| compound | symmetry | system | method | calculated energy band gap [eV] |
|---|---|---|---|---|
| MgIn2SeS2Te | P1 | on the lattice of MgGa2SeS2Te | SOGGA11-X | 4.04 |